Task: estimate the r²SCAN+rVV10//rev-vdW-DF2 result for splitting of Pt(CH3)(CO)2* into co-products Pt(CH3)(CO)* and CO* on the (111) face of platinum (remark: the same calculation in rev-vdW-DF2 missed its lab check; a ligand is bound by another atom than usual).
Answer: activation barrier from the adsorbed reactant 0.15 eV

Task: estimate the r²SCAN+rVV10 result for the ligand transfer F* + Al(C2H5)3 → C2H5* + AlF(C2H5)2, which hands C2H5 to a top Sc atom (originally bonded to 5 F) on ScF3(100) surface at its five-coordinated site (A = 1.62 nm² per surface cell) (remark: not checked against measurements; the product has a lower form).
Answer: reaction energy (from the separated reactants to the separated products) 1.15 eV and desorption energy of the gaseous product 2.28 eV

Q: What does r²SCAN+rVV10//rev-vdW-DF2 give for CH3N(ads) → CH3(ads) + N(ads) on Al/Cu-terminated η2-CuAl(001) in the b < c < a axis setting (remark: the same calculation in rev-vdW-DF2 missed its lab check)?
A: The activation barrier from the adsorbed reactant is 1.83 eV.

Q: What does DFT-HSE06 give for coplanar Te_S–V_S defect pair in 2D 2H-WS2 (free-standing monolayer) (remark: such values missed their lab check)?
A: The transition level above valence band (0/-1) is 1.98 eV, the transition level below conduction band (0/-1) is 0.39 eV and the transition level relative to the vacuum level (0/-1) is -4.14 eV.

Task: estimate the HSE06//r²SCAN+rVV10 result for the removal of one surface atom as InBr3(g) on Br-adsorbed InP(110) (θ = 10.9 Br/nm², initially adsorbate-free surface) (A = 1.47 nm² per surface cell) (remark: not checked against measurements; a rebuilt layer, which a real surface needn't reach; an upper bound).
Answer: removal energy (at the easiest site found, with any ligands taken from the surface) 1.51 eV

Task: estimate the r²SCAN+rVV10 result for a single Sb atom adsorbed on graphene (remark: this method missed its lab check on barriers; a barrier under about 0.01 eV isn't resolved).
Answer: hopping diffusion barrier in the easiest direction 0.000 eV

Q: What does PBEsol (partly with r²SCAN force constants) + T-matrix and Boltzmann transport give for a lead dopant on an indium site (Pb_{In}) in c-In2O3 (In(C2) site, q = +1, without phonon-carrier scattering, n_def = 1e20 cm⁻³, T = 300 K, RTA) (remark: the same calculation in r2SCAN missed its lab check on dopants that give free carriers; the defect's scattering is probably a little low)?
A: The phonon frequency (below which 50% of the heat is carried) is 1.4 THz and the phonon mean free path (below which 50% of the heat is carried) is 120 nm.

Task: estimate the r²SCAN + transition-state theory with a kT/h prefactor result for a regular Si–O bond in the interfacial region of SiO2 on 4H-SiC(11-20) (0.2 Å into the 4H-SiC from interface 1, total charge 0, reaction: Si-O + H2O → Si-OH + H-O) (remark: one path at one site in one model; may include a change elsewhere in the stack; not checked against measurements).
Answer: log10 of the zero-point-corrected forward rate per second (at 125 °C) -30.9 and log10 of the zero-point-corrected forward rate per second (at 400 °C) -12.8

Q: What does DFT-HSE06 give for oxygen vacancy near the a-ZrO2/a-Al2O3 interface (0.1 angstroms inside the Al2O3 (amorphous) from interface 1) (remark: one site in one model; includes a wider rearrangement of the stack; a lower structure may be missing; this method missed its lab check)?
A: The transition level above valence band of amorphous ZrO2 (+2/0) is 4.10 eV.

Q: What does harmonic transition-state theory on rev-vdW-DF2 give for the reaction HCOOH* → HCOO* + H* on Mo(321) precovered with 5.4 I per nm² (1.11 nm² cell) (remark: this method missed its lab check on clean surfaces' barriers; the layer rearranges into a higher form than its reference, and a lower one may exist)?
A: The log10 of the forward rate constant in s⁻¹ (200 °C) is 11.3, the log10 of the forward rate constant in s⁻¹ (300 °C) is 11.8, the log10 of the forward rate constant in s⁻¹ (400 °C) is 12.0 and the log10 of the backward rate constant in s⁻¹ (300 °C, per site at unit coverages) is 0.1.

Task: estimate the HSE06 ΔSCF on r²SCAN+rVV10 geometries result for an F atom (bonded to As of the surface) of reacted ClF3 (split into Cl (on As), F (on As) and 2 × F (on Ga)) on clean (110) surface of GaAs (areal coverage of 0.74 per square nanometer) (remark: not checked against measurements; other products may be lower).
Answer: core-level F 1s binding-energy shift (relative to F bonded to Cl in gaseous ClF3, a mean over 3 such atoms) -4.08 eV

Q: What does DD-RSH-CAM give for a sodium dopant on an indium site (Na_{In}) in tetragonal ordered In0.5Al0.5P [P-4m2, no. 115]?
A: The distance from the Na atom to its nearest neighbour, P (charge -2) is 2.61 Å and the displacement of the Na atom from the lattice site (charge -2) is 0.01 Å.

Q: What does ωB97X-D3(BJ) give for the gas-phase proton-transfer reaction SnCl2 + CH3SH → Sn(CH3S)Cl + HCl?
A: The reaction entropy at 298 K and 1 bar is -18.1 J/(mol K) and the zero-point contribution to the reaction enthalpy is -3.3 kJ/mol.

Task: estimate the PBE0-D3(BJ)//ωB97X-D3(BJ) result for the gas-phase oxidative addition CuI + CH3CH2I → Cu(C2H5)I2 (remark: the same calculation in ωB97M-V missed its lab check on activation energies; backside and radical paths weren't searched).
Answer: activation enthalpy at 298 K (from separated reactants, triplet path) 157.6 kJ/mol

Q: What does r²SCAN+rVV10 on r²SCAN geometries give for one impact of a neutral 25 eV F atom on monoclinic-phase HfO2(-111) without adsorbates (at normal incidence, lateral offsets 0.80 Å from O (1.2 Å down from the top) and 1.59 Å from Hf (1.2 Å down from the top), surface at 0 K) (remark: not checked against measurements; one trajectory, not a mean)?
A: The lasting energy change (of the relaxed slab holding the F and whatever left it, at rest, over the untouched slab and the free projectile) is -1.53 eV.

Q: What does HISS give for a nitrogen-on-boron antisite defect (N_{B}) in c-BN (net spin moment: 1 μB for charge -1, 0 μB for charge -2, metastable defect configuration for charge -1) (remark: such barriers missed their lab check, and real ones can be far lower)?
A: The classical capture barrier from the configuration-coordinate curves (electron capture at charge -1) is 0.07 eV and the Marcus capture barrier (electron capture at charge -1) is 0.12 eV.

Q: What does r²SCAN molecular dynamics give for one impact of a neutral 75 eV Ar atom on Br-terminated Si(100)-(2×1) (one Br per dimer atom) (0° incidence, targeted 0.1 Å from the highest atom, which is Br, passing 0.10 Å from Br 2.1 Å over the top and 0.70 Å from Si level with the top, 0 K slab) (remark: the slab is thin for this impact; one trajectory, not a mean)?
A: The greatest depth of the Ar (below the host's highest atom, negative above it) is -3.17 Å.

Task: estimate the binary-encounter-Bethe (BEB) theory on G0W0 levels//ωB97X-D3(BJ) result for gaseous CBr (name: bromomethylidyne radical) (remark: this method missed its lab check).
Answer: peak total electron-impact ionization cross section 6.02 Å²

Q: What does DFT-HSE06 give for the gallium-boron pair (Ga_{Si}–B_{Si}) in alpha-quartz SiO2 (charge-state-specific ground-state geometry) (remark: the pair may not be bound; energies and stresses disagree on it; not checked against measurements)?
A: The relaxation volume (charge -2, Fermi level at the valence band top) is -6.3 Å³ and the relaxation volume (charge -2, Fermi level at the conduction band bottom) is -39.9 Å³.

Task: estimate the DFT-PBEsol result for Zr at the coincidence interface of Rh(111) with N-terminated TiN(111) (one solute atom per 1.00 nm², matched at 16:13 surface cells, rotated by 13.9°, TiN strained by -0.4% and -0.4%) (remark: not checked against measurements; an idealized interface, with no sites tried inside the TiN).
Answer: segregation energy from a substitutional site in bulk Rh (negative if bound) (most stable site) -1.78 eV

Task: estimate the r²SCAN+rVV10//rev-vdW-DF2 result for Mo(CH3C(CH2)(CH3)N)((CH3)3CN)(N(CH3)2)2 adsorbed on Mo/Si-terminated tetragonal MoSi2(110) (remark: the same calculation in rev-vdW-DF2 missed its lab check).
Answer: formation energy (against Mo(s), CH4(g), NH3(g) and H2(g)) 8.84 eV

Task: estimate the r²SCAN+rVV10 result for a single W adatom on bare CoSi2(111), ending in a Si-Co-Si trilayer (remark: this method missed its lab check on barriers).
Answer: hopping diffusion barrier in the easiest direction 2.979 eV

Task: estimate the DFT-r2SCAN result for an In atom (neighbours O at 2.05, 2.11, 2.13, 2.18 and 2.23 Å; nearest metal Zn at 3.22 Å; 2.33 Å from the defect) at an O vacancy (charge +2; the missing O was bonded to 3 In and 1 Ga; nearest metals In at 2.2 Å, In at 2.3 Å, In at 2.5 Å, Ga at 2.6 Å and Ga at 3.1 Å) in a-In–Ga–Zn–O with cation ratio In:Ga:Zn = 2:1:3 (remark: such values missed their lab check, which had only other elements; a learned potential made the glass).
Answer: quadrupole coupling C_Q of ¹¹⁵In 188 MHz and field-gradient asymmetry η 0.35

Task: estimate the HSE06 on r²SCAN geometries result for an O atom (bonded to 1 Ga and 2 Zn; 3.53 Å from the defect) at an O vacancy (charge 0; the missing O was bonded to 2 Ga and 2 Zn; nearest metals Ga at 1.2 Å, Ga at 1.6 Å, Zn at 2.4 Å, Zn at 2.4 Å and Zn at 3.4 Å) in a-GaZnO (Ga:Zn = 1:1) (remark: such values missed their lab check; a learned potential made the glass).
Answer: quadrupole coupling C_Q of ¹⁷O 5.17 MHz